Computed values

With RPBE//r2SCAN+rVV10, we obtain for the reaction AlEt3 → C6H14Al* + H* (by C-H scission; AlEt3 = triethylaluminium) on pristine Cu(111) (0.88 nm² cell) (remark: r2SCAN+rVV10 missed its lab check on barriers; crowded by its periodic images) an activation barrier (from the adsorbed state) of 0.98 eV and a transition-state energy (relative to the separated reactants) of 1.64 eV. Calculations on the reaction PH* → P* + H* (decomposition of an adsorbed fragment; the group's H moves to a surface Si atom that is two bonds from its site) bridging the two atoms of one dimer (Si and Si) on Si0.5Ge0.5(001)-(2×1) at the Si in-plane lattice parameter (ε = −2.0%), otherwise clean (2.36 nm² cell) with r2SCAN+rVV10 (remark: this method missed its lab check on barriers; one random arrangement of the alloy; the path was followed in a higher electronic state) yield an activation barrier of 0.99 eV and a reverse barrier of 1.08 eV. Calculations on the etch step (*N)2(*NH)SiF + HF(g) + H2O(g) → (*N)2SiF2···*NH2 + H2O(g) (HF adding across the Si-N back bond (to *NH), with H2O as the proton's relay) on (0001) face of beta-Si3N4 bearing 6.0 fluorine atoms and 6.0 NH groups per square nanometer (1.50 nm² cell) with HSE06-D3(BJ)//r2SCAN+rVV10 (remark: r2SCAN+rVV10 missed its lab check on barriers) yield an activation barrier (from the adsorbed state) of 1.47 eV, a transition-state energy (relative to the separated reactants) of 0.56 eV and a reverse barrier (from the adsorbed products) of 0.50 eV. With HSE06-D3(BJ)//r2SCAN+rVV10 with a CCSD(T) cluster correction, we obtain for the etch step (*O)SiF3 + MeOH(g) → *OH + SiF3(OCH3)(g) (MeOH breaking the last Si-O back bond; once the site has reacted with 1 HF) on SiO2(0001) (α-quartz, 9.7 geminal SiOH/nm²) (1.44 nm² cell) (remark: r2SCAN+rVV10 missed its lab check on barriers) an activation barrier (from the adsorbed state) of 1.35 eV, a transition-state energy (relative to the separated reactants) of 0.79 eV, a reverse barrier (from the adsorbed products) of 0.81 eV and an overall barrier (largest rise from any state to a later one, desorption included) of 1.35 eV. With RPBE//r2SCAN+rVV10, we obtain for the reaction H(g) + Cl* → HCl(g) (abstraction by a radical) at a surface Si atom on Si(001)-2x1:Cl (2.36 nm² cell) (remark: r2SCAN+rVV10 missed its lab check on barriers) an activation barrier (from the adsorbed state) of 0.18 eV, a transition-state energy (relative to the separated reactants) of 0.26 eV, a reverse barrier (from the adsorbed products) of 0.94 eV and an overall barrier (largest rise from any state to a later one, desorption included) of 0.26 eV. With HSE06-D3(BJ)//r2SCAN+rVV10, we obtain for the reaction O-H* + MoO2Cl2 → O-MoO2Cl* + HCl (first ligand exchange) on monoclinic HfO2(001) with a bridging hydroxyl coverage of 7.6 OH/nm² (1.06 nm² cell) (remark: r2SCAN+rVV10 missed its lab check on barriers; a lower path may exist) an activation barrier (from the adsorbed state) of 1.86 eV, a transition-state energy (relative to the separated reactants) of -0.36 eV and a reverse barrier (from the adsorbed products) of 1.52 eV. Calculations on the reaction C5H7O2* + H2O → Hacac + OH* at a full inhibitor layer of acetylacetone (enol) (bound by Hacac → C5H7O2* + ½ H2; 2.7 per nm²) on pristine W(110) (1.48 nm² cell) with r2SCAN+rVV10 (remark: this method missed its lab check on layers' densities and losses) yield an activation barrier (from the adsorbed state) of 0.55 eV, a transition-state energy (relative to the separated reactants) of 0.13 eV, a reaction energy (from the separated reactants to the adsorbed products) of 0.06 eV, a reaction energy (from the separated reactants to the separated products) of 2.45 eV, a reaction energy (from the separated reactants to the separated products, with the surface annealed) of 1.88 eV and a desorption energy of the gaseous product of 2.38 eV. With rev-vdW-DF2//r2SCAN+rVV10, we obtain for the reaction MoO2Cl* + H2 → (MoO2Cl·H2)* (with its H-H bond parted) on amorphous WO3 with 4.1 OH per nm² (a model of tungsten's native oxide), carrying the product of O-H* + MoO2Cl2 → O-MoO2Cl* + HCl (1.46 nm² cell) (remark: not checked against measurements; a spin crossing wasn't calculated; one patch of a glass that a learned potential made; the path was followed in a higher electronic state; the precursor's own reaction is doubtful) an activation barrier (from the adsorbed state) of 1.68 eV and a transition-state energy (relative to the separated reactants) of 1.65 eV. With HSE06-D3(BJ)//r2SCAN+rVV10 with a CCSD(T) cluster correction, we obtain for the reaction H* + H* → H2(g) (recombinative desorption) at neighbouring atoms of two dimers in one row (Si-H and C-H) on Si(001)-2x1:H (2.36 nm² cell) (remark: r2SCAN+rVV10 missed its lab check on barriers) an activation barrier of 3.36 eV. Calculations on the ligand transfer F* + AlCl3 → Cl* + AlFCl2, which hands Cl to a top Zn atom (originally bonded to 4 F and 1 O) on fluorinated wurtzite ZnO(10-10), with 11.9 F per nm² (1.34 nm² cell) with ωB97M-V//r2SCAN+rVV10 (remark: r2SCAN+rVV10 missed its lab check on barriers; a higher saddle may lie on the way; a lower path may exist; other bonds change too; the surface is metastable, as it has a lower form) yield an activation barrier (from an intermediate) of 0.59 eV, a transition-state energy (relative to the separated reactants) of -1.94 eV, a reverse barrier (from an intermediate) of 1.60 eV and an overall barrier (largest rise from any state to a later one, desorption included) of 2.79 eV. Calculations on the reaction Ru(CO)3(tmm·H)* + H2 → RuH(CO)3* + tmm·H2 on amorphous Ta2O5 with 4.7 OH per nm², carrying the product of O-H* + Ru(tmm)(CO)3 → O-Ru(CO)3(tmm·H)* (1.27 nm² cell) with optB88-vdW//r2SCAN+rVV10 (remark: not checked against measurements; one patch of a glass that a learned potential made; the slab has a lower form) yield an activation barrier (from the adsorbed state) of 1.44 eV, a transition-state energy (relative to the separated reactants) of 1.15 eV, a reaction energy (from the separated reactants to the adsorbed products) of -0.84 eV, a reaction energy (from the separated reactants to the separated products) of 0.46 eV and a desorption energy of the gaseous product of 1.30 eV. Calculations on the ligand transfer F* + SiCl4 → Cl* + SiFCl3, which hands Cl to a top Hf atom (originally bonded to 6 F) on amorphous HfOF2 (1.39 nm² cell) with r2SCAN+rVV10 (remark: this method missed its lab check on barriers; a higher saddle may lie on the way; one site of one small amorphous model) yield an activation barrier (from the adsorbed state) of 1.09 eV, a transition-state energy (relative to the separated reactants) of 0.38 eV, a reverse barrier (from the adsorbed products) of 0.92 eV and an overall barrier (largest rise from any state to a later one, desorption included) of 1.09 eV. With optB88-vdW//r2SCAN+rVV10, we obtain for the reaction C2H3O2* + H2O → AcOH + OH* at a full inhibitor layer of acetic acid (bound by AcOH + OH* → C2H3O2* + H2O; 5.4 per nm²) on amorphous Al2O3 film surface with an areal OH density of 7.2/nm² (1.11 nm² cell) (remark: r2SCAN+rVV10 missed its lab check on layers' densities and losses; a higher saddle may lie on the way; one patch of a glass that a learned potential made; the slab has a lower form; the top comes before the co-reactant splits) an activation barrier (from the adsorbed state) of 1.35 eV and a transition-state energy (relative to the separated reactants) of 0.39 eV. With rev-vdW-DF2//r2SCAN+rVV10, we obtain for the reaction Pt(MeCp)Me3 → C9H15Pt* + H* (dissociative adsorption) on Ir(111), with a quarter layer of O in fcc hollows (2×2) (1.02 nm² cell) (remark: r2SCAN+rVV10 missed its lab check on barriers) an activation barrier (from the adsorbed state) of 0.99 eV, a transition-state energy (relative to the separated reactants) of -0.20 eV, a reverse barrier of 0.38 eV and an overall barrier (largest rise from any state to a later one) of 0.99 eV. With r2SCAN on r2SCAN+rVV10 geometries, we obtain for the reaction Se-Se + HF → Se-F + H-Se of one molecule with one Se-Se bond in amorphous GeSe2 (at the bond with the lowest transition state found) (remark: barely checked against measurements; a learned potential made the glass; probably about 0.2 eV too low, to judge by coupled cluster on molecules) an activation barrier (from the molecule's lowest state beside the bond) of 1.42 eV. Calculations on the etch step (*Ge)3GeH + NH3(g) → (*Ge)2GeH(NH2) + *GeH (NH3 breaking the Ge-Ge back bond) on H-terminated Ge(111) (one H per surface Ge atom) (1.25 nm² cell) with RPBE//r2SCAN+rVV10 (remark: r2SCAN+rVV10 missed its lab check on barriers) yield an activation barrier (from the adsorbed state) of 2.34 eV, a transition-state energy (relative to the separated reactants) of 2.44 eV, a reverse barrier of 0.76 eV and an overall barrier (largest rise from any state to a later one) of 2.44 eV. Calculations on the reaction Ru(chd)(CO)3 → Ru(chd)(CO)2* + CO* (Ru(chd)(CO)3 = tricarbonyl(1,3-cyclohexadiene)ruthenium) at a full inhibitor layer of butanal (bound by butanal → C4H7O* + ½ H2; 5.6 per nm²), less one molecule per cell, on TiN (100), bare (1.78 nm² cell) with rev-vdW-DF2//r2SCAN+rVV10 (remark: not checked against measurements; its electronic state is in doubt) yield an activation barrier (from the adsorbed state) of 2.15 eV. Calculations on the reaction W(CO)5* → W(CO)4* + CO* (further dissociation; following W(CO)6 → W(CO)5* + CO*; the grafted W is bonded to four Ru of the surface) on pristine Ru(0001) surface (1.01 nm² cell) with rev-vdW-DF2//r2SCAN+rVV10 (remark: not checked against measurements; the saddle may be that of another motion) yield an activation barrier (from an intermediate) of 0.32 eV, a reverse barrier of 0.07 eV and an overall barrier (largest rise from any state to a later one) of 0.32 eV. With r2SCAN+rVV10, we obtain for the ligand transfer F* + SiCl4 → Cl* + SiFCl3, which hands Cl to the added Al atom (originally bonded to 5 F; already with 1 Cl in place of as many F) on α-AlF3(01-12) with one added AlF3 unit (1.92 nm² cell) (remark: this method missed its lab check on barriers; a lower path may exist; the barrier may be largely the molecule's release from another site) an activation barrier (from the adsorbed state) of 1.22 eV, a transition-state energy (relative to the separated reactants) of 0.59 eV, a reverse barrier (from the adsorbed products) of 1.60 eV and an overall barrier (largest rise from any state to a later one, desorption included) of 1.22 eV. Calculations on the reaction N-H* + RuO4 → N-RuO3(OH)* on amorphous Si2N2O (1.7 NH2/nm², 3.4 OH/nm², 3.4 NH/nm²) (1.18 nm² cell) with HSE06-D3(BJ)//r2SCAN+rVV10 (remark: r2SCAN+rVV10 missed its lab check on barriers; an electron probably moves on adsorption; its edge-sharing tetrahedra may be unusually reactive; one patch of a glass that a learned potential made; the slab has a lower form) yield an activation barrier (from the adsorbed state) of 1.52 eV. Calculations on the etch step *Ni + *OH + HCl(g) → *Ni-Cl + H2O(g) (HCl turning OH into H2O; once the site has reacted with 1 HCl) on bare (100) facet of NiO (1.38 nm² cell) with rev-vdW-DF2//r2SCAN+rVV10 (remark: not checked against measurements; a barrierless path may exist; no Hubbard U) yield an activation barrier (from the adsorbed state) of 0.44 eV, a transition-state energy (relative to the separated reactants) of -0.02 eV and a reverse barrier (from the adsorbed products) of 0.22 eV. Calculations on the reaction CoCp2 → C10H9Co* + H* (by C-H scission; CoCp2 = bis(cyclopentadienyl)cobalt) on native copper oxide modeled as Cu2O(100) with 5.6 bridging OH nm⁻² (1.43 nm² cell) with rev-vdW-DF2//r2SCAN+rVV10 (remark: r2SCAN+rVV10 missed its lab check on barriers; a higher saddle may lie on the way) yield an activation barrier (from the adsorbed state) of 1.25 eV and a transition-state energy (relative to the separated reactants) of 0.64 eV. Calculations on the reaction Si-CH3 + HCl → Si-Cl + CH4 of one molecule with one Si-CH3 bond in amorphous SiC:H with a hydrogen content of 42 at.% (simulation cell Si40C44H60) (at the bond with the lowest transition state found) with r2SCAN+rVV10 (remark: barely checked against measurements; the glass is a bond-switching model; probably about 0.2 eV too low, to judge by coupled cluster on molecules) yield an activation barrier (from the molecule's lowest state beside the bond) of 0.97 eV. With rev-vdW-DF2//r2SCAN+rVV10, we obtain for the reaction MoCl5 → MoCl4* + Cl* at a full inhibitor layer of acetic acid (bound by AcOH → C2H3O2* + ½ H2; 7.2 per nm²) on pristine Pt(111) (1.67 nm² cell) (remark: not checked against measurements; a surface atom is drawn up, over an unknown barrier; an inhibitor lifts off the surface, over an unknown barrier; an unconfirmed saddle; includes a rearrangement of the surface; the adsorbed precursor is ionized, so this holds only at about one per cell; the inhibitors move aside, over an unknown barrier) an activation barrier (from the adsorbed state) of 2.28 eV.